Calculated properties

Calculations on a coherent, periodic multilayer of rock-salt-type MgO and CaO with layers parallel to (111) (alternating slabs of 3 and 1 cation planes, no applied stress, R3̄m, pseudocubic basis (a ≤ b ≤ c)) with LDA (remark: the same calculation in PBEsol on the r2SCAN+rVV10 structure missed its lab check) yield a high-frequency dielectric constant along a of 3.41, an electronic dielectric constant ε∞ along b of 3.41 and an optical permittivity ε∞ along c of 3.41.

Calculations on the perovskite phase of LaLuO₃ ((110) epilayer with 0% biaxial strain, sp. gr. P1̄, pseudocubic a ≤ b) with PBEsol (remark: the same calculation in PBEsol on the r2SCAN+rVV10 structure missed its lab check) yield a high-frequency dielectric constant along a of 4.72, an electronic dielectric constant ε∞ along b of 4.50 and an optical permittivity ε∞ along c of 4.72.

Calculations on perovskite SrHfO₃:La,Li (1 La_Sr + 1 Li_Sr per 8 f.u.) (lowest-energy ordering sampled, stress-free Pm structure, pseudocubic axes labeled so that a ≤ b ≤ c) with LDA (remark: the same calculation in PBEsol on the r2SCAN+rVV10 structure missed its lab check) yield a high-frequency dielectric constant along a of 4.50, an electronic dielectric constant ε∞ along b of 4.46 and an optical permittivity ε∞ along c of 4.47.

Calculations on perovskite BaTiO3 with 2 Ca for Ba and 2 Hf for Ti in 8 formula units (one quasi-random cell, stress-free, space group Cm, pseudocubic axes a ≤ b ≤ c) with PBEsol on r2SCAN+rVV10 geometries (remark: this method missed its lab check) yield a high-frequency dielectric constant along a of 5.53, an electronic dielectric constant ε∞ along b of 5.53 and an optical permittivity ε∞ along c of 5.15.

With PBEsol on r2SCAN+rVV10 geometries, we obtain for a rutile cell of 16 TiO₂ formula units in which 1 Sc and 1 Sb occupy Ti sites (lowest-energy arrangement found, fully relaxed cell, space group Fmm2, axes of the ideal rutile cell with a ≤ b) (remark: this method missed its lab check; its symmetry isn't settled) a high-frequency dielectric constant along a of 6.87, an electronic dielectric constant ε∞ along b of 6.87 and an optical permittivity ε∞ along c of 8.11.

With LDA, we obtain for perovskite PbTiO₃:Zr (2 Zr_Ti per 8 f.u.) (single quasirandom supercell, fully relaxed at zero pressure, P4mm phase, pseudocubic lattice parameters a ≤ b ≤ c) (remark: the same calculation in PBEsol on the r2SCAN+rVV10 structure missed its lab check; functionals give different forms of the perovskite cell) a high-frequency dielectric constant along a of 7.04, an electronic dielectric constant ε∞ along b of 7.04 and an optical permittivity ε∞ along c of 6.58.

With LDA, we obtain for perovskite CaTiO3 with 2 Gd for Ca and 1 Ca vacancy in 8 formula units (lowest arrangement found, stress-free, space group Pm, pseudocubic axes a ≤ b ≤ c) (remark: the same calculation in PBEsol on the r2SCAN+rVV10 structure missed its lab check) a high-frequency dielectric constant along a of 6.22, an electronic dielectric constant ε∞ along b of 6.08 and an optical permittivity ε∞ along c of 6.20.

Calculations on perovskite SrTiO₃:Na,Nb (2 Na_Sr + 2 Nb_Ti per 8 f.u.) (P1, one SQS, σij = 0, pseudocubic frame with a ≤ b ≤ c) with PBEsol on r2SCAN+rVV10 geometries (remark: this method missed its lab check; functionals give different space groups) yield a high-frequency dielectric constant along a of 6.04, an electronic dielectric constant ε∞ along b of 5.83 and an optical permittivity ε∞ along c of 5.99.

With PBEsol on r2SCAN+rVV10 geometries, we obtain for a (001) superlattice composed of the perovskites SrTiO₃ and CaTiO₃ (1/3 SL, zero-stress cell, space group 26 (Pmc2₁), pseudocubic frame, a ≤ b) (remark: this method missed its lab check) a high-frequency dielectric constant along a of 6.21, an electronic dielectric constant ε∞ along b of 6.21 and an optical permittivity ε∞ along c of 6.24.

With PBEsol, we obtain for the Ruddlesden-Popper form of Sr₅Sn₄O₁₃ (cell and ions fully relaxed at 0 GPa, Cmc2₁, Ruddlesden-Popper prototype axes ordered a ≤ b) (remark: the same calculation in PBEsol on the r2SCAN+rVV10 structure missed its lab check) a high-frequency dielectric constant along a of 4.33, an electronic dielectric constant ε∞ along b of 4.33 and an optical permittivity ε∞ along c of 4.29.

Calculations on Ruddlesden-Popper Ca4Zr3O10 ((001) film at +2% biaxial strain, space group Pc, the ideal Ruddlesden-Popper cell's axes a ≤ b) with PBEsol on r2SCAN+rVV10 geometries (remark: this method missed its lab check; the Ruddlesden-Popper cell can't hold tilts that may lower it) yield a high-frequency dielectric constant along a of 4.45, an electronic dielectric constant ε∞ along b of 4.45 and an optical permittivity ε∞ along c of 4.34.

With PBEsol, we obtain for P-doped anatase TiO₂ (4 P on Ti sites and 1 Ti vacancy per 16 formula units) (lowest-energy configuration found, zero stress, space group P1, axes of the ideal anatase cell with a ≤ b) (remark: the same calculation in PBEsol on the r2SCAN+rVV10 structure missed its lab check) a high-frequency dielectric constant along a of 5.00, an electronic dielectric constant ε∞ along b of 4.49 and an optical permittivity ε∞ along c of 4.47.

With LDA, we obtain for perovskite SrZrO₃:La,N (1 La_Sr + 1 N_O per 8 f.u.) (lowest-energy ordering sampled, stress-free Pm structure, pseudocubic axes labeled so that a ≤ b ≤ c) (remark: the same calculation in PBEsol on the r2SCAN+rVV10 structure missed its lab check) a high-frequency dielectric constant along a of 4.86, an electronic dielectric constant ε∞ along b of 4.85 and an optical permittivity ε∞ along c of 4.97.

With LDA, we obtain for perovskite SrTiO₃:Ca (4 Ca_Sr per 8 f.u.) (single SQS, (111) film under +2% biaxial strain, space group P1, pseudocubic axes a ≤ b ≤ c) (remark: the same calculation in PBEsol on the r2SCAN+rVV10 structure missed its lab check) a high-frequency dielectric constant along a of 6.09, an electronic dielectric constant ε∞ along b of 5.96 and an optical permittivity ε∞ along c of 5.57.

With LDA, we obtain for perovskite BaZrO₃:Sn (4 Sn_Zr per 8 f.u.) (single quasirandom supercell, fully relaxed at zero pressure, P2/m phase, pseudocubic lattice parameters a ≤ b ≤ c) (remark: the same calculation in PBEsol on the r2SCAN+rVV10 structure missed its lab check; its symmetry isn't settled) a high-frequency dielectric constant along a of 4.71, an electronic dielectric constant ε∞ along b of 4.72 and an optical permittivity ε∞ along c of 4.73.

Calculations on Bi-substituted SrZrO₃ perovskite (2 Bi replacing Sr, 1 Sr vacancy, 8-f.u. cell) (lowest-energy ordering sampled, stress-free Pm structure, pseudocubic axes labeled so that a ≤ b ≤ c) with PBEsol on r2SCAN+rVV10 geometries (remark: this method missed its lab check) yield a high-frequency dielectric constant along a of 5.14, an electronic dielectric constant ε∞ along b of 4.85 and an optical permittivity ε∞ along c of 4.99.

Calculations on perovskite BaZrO₃:Sn (2 Sn_Zr per 8 f.u.) (single quasirandom supercell, fully relaxed at zero pressure, P4/mmm phase, pseudocubic lattice parameters a ≤ b ≤ c) with PBEsol on r2SCAN+rVV10 geometries (remark: this method missed its lab check; its symmetry isn't settled) yield a high-frequency dielectric constant along a of 4.84, an electronic dielectric constant ε∞ along b of 4.84 and an optical permittivity ε∞ along c of 4.83.

With LDA, we obtain for an anatase-based superlattice with TiO₂ and ZrO₂ layers parallel to the (001) plane (repeated bilayers of 2 and 1 cation planes, free of stress, C2/c symmetry, axes follow the ideal anatase cell, labeled so that a ≤ b) (remark: the same calculation in PBEsol on the r2SCAN+rVV10 structure missed its lab check; one mode may be slightly unstable) a high-frequency dielectric constant along a of 5.89, an electronic dielectric constant ε∞ along b of 5.89 and an optical permittivity ε∞ along c of 5.37.

With PBEsol, we obtain for perovskite SrZrO3 with 2 Ta for Zr and 1 Sr vacancy in 8 formula units (lowest arrangement found, stress-free, space group P1, pseudocubic axes a ≤ b ≤ c) (remark: the same calculation in PBEsol on the r2SCAN+rVV10 structure missed its lab check) a high-frequency dielectric constant along a of 4.72, an electronic dielectric constant ε∞ along b of 4.71 and an optical permittivity ε∞ along c of 4.78.

With PBEsol on r2SCAN+rVV10 geometries, we obtain for an anatase-based superlattice with TiO₂ and HfO₂ layers parallel to the (001) plane ((5/1) cation-plane superlattice, fully relaxed to zero stress, SG C2, a ≤ b in the undistorted anatase setting) (remark: this method missed its lab check) a high-frequency dielectric constant along a of 6.42, an electronic dielectric constant ε∞ along b of 6.42 and an optical permittivity ε∞ along c of 5.76.

Calculations on perovskite BaTiO₃:La,Ga (4 La_Ba + 4 Ga_Ti per 8 f.u.) (Cc (No. 9), one stress-free SQS cell, pseudocubic setting with a ≤ b ≤ c) with LDA (remark: the same calculation in PBEsol on the r2SCAN+rVV10 structure missed its lab check) yield a high-frequency dielectric constant along a of 5.62, an electronic dielectric constant ε∞ along b of 5.62 and an optical permittivity ε∞ along c of 5.68.

Calculations on Zn-substituted SrHfO₃ perovskite (1 Zn replacing Hf, 1 O vacancy, 8-f.u. cell) (most favorable arrangement found, cell and ions relaxed, space group P1, referred to pseudo-cubic axes a ≤ b ≤ c) with LDA (remark: the same calculation in PBEsol on the r2SCAN+rVV10 structure missed its lab check) yield a high-frequency dielectric constant along a of 4.39, an electronic dielectric constant ε∞ along b of 4.42 and an optical permittivity ε∞ along c of 4.43.

With PBEsol on r2SCAN+rVV10 geometries, we obtain for a (110) superlattice composed of the perovskites BaTiO₃ and BaSnO₃ (2 and 2 cation planes in turn, stress-free, space group Pma2, pseudocubic axes a ≤ b) (remark: this method missed its lab check) a high-frequency dielectric constant along a of 5.37, an electronic dielectric constant ε∞ along b of 5.37 and an optical permittivity ε∞ along c of 5.05.